| Compound | Space group | System | Method | Remark | Result | expt. |
|---|---|---|---|---|---|---|
| lead platinum selenide (PbPtSe) | P2_13, #198 | (100) surface plane | r2SCAN | - | WF 4.45 eV | - |
| nickel palladium oxide (NiPd2O3) | Cccm, #66 | - | r2SCAN+U | - | E_form -0.80 eV/atom | - |
| Fe3PtN | Pm-3m | - | r2SCAN | - | maximum local magnetic moment 2.66 μB; μ0M 1.79 T; abs((N_↑ − N_↓)/(N_↑ + N_↓)) at EF 71 %; lowest energy among non-FM spin configurations, referenced to FM 94 meV per magnetic atom | saturation moment per atom = 1.58 μB (fcc) |
| MnAl2 | Immm | (010) surface | r2SCAN | - | surface formation energy 1.38 J m⁻² | - |
| Re-Ru-Os-Ir compound Re2Ru3Os3Ir4 | Amm2, #38 | - | r2SCAN | - | bulk modulus B0 392 GPa | - |
| Mn-Ni-Ga compound Mn2Ni3Ga | P-3m1, #164 | - | r2SCAN | - | bulk modulus B0 155 GPa | - |
| barium manganese hafnium oxide (Ba4Mn2Hf2O11) | P4_2/mmc, #131 | (100) surface plane | r2SCAN | may be polar | surface formation energy 1.12 J m⁻² | - |
| yttrium orthoscandate | R3c, #161 | - | AFQMC on cohesion (against r2SCAN) | - | AFQMC correction to E_coh 0.00 eV/atom | - |
| RuSnSi2As5 | Pca2_1, #29 | - | r2SCAN+rVV10 | - | volume per atom 20.5 A^3/atom | - |
| MgHg3O4 | Pmc21 | - | r2SCAN+rVV10 | - | net magnetic moment μ 0.00 μB/atom | - |
| Mg2SnGeO6 | R3, #146 | NM calculation | r2SCAN+U+rVV10 | - | volumetric mass density 5.37 g/cm3 | - |
| manganese technetium oxide (MnTcO4) | Cmmm, #65 | - | r2SCAN | the magnetic order is undecided | maximum local magnetic moment 2.42 μB; μ0M 0.10 T; abs((N_↑ − N_↓)/(N_↑ + N_↓)) at EF 35 % | - |
| Na2AlBO4 | P2_1/c, #14 | - | r2SCAN | - | net magnetic moment μ 0.00 μB/atom | - |
| magnesium tantalum oxide (Mg2TaO4) | Pnnm, #58 | - | PET-MAD, harmonic, on a structure that the potential relaxed and DFT didn't | - | wavenumber of the lowest-lying q = 0 optical phonon computed with an ML potential (negative for an unstable mode) 93 cm-1; MLIP highest zone-center phonon frequency without the non-analytical correction 793 cm-1; MLIP-predicted frequency of the softest cell-doubling mode (negative for an unstable mode) 63 cm-1; largest imaginary phonon frequency from a machine-learning potential (given as negative, 0 if none) 0 cm-1; highest phonon frequency from a machine-learned interatomic potential 793 cm-1; ⟨ωph⟩ (ML potential) 375 cm-1 | - |
| ScGeNbO6 | P2_1/c, #14 | - | r2SCAN | - | E_form -2.79 eV/atom | - |
| Ni-Sn compound Ni9Sn | P4/mmm, #123 | - | PBEsol | - | volumetric mass density 9.59 g/cm3; E_hull (compound itself excluded from the hull) 28 meV atom⁻¹; DOS at EF 1.36 per eV per atom | - |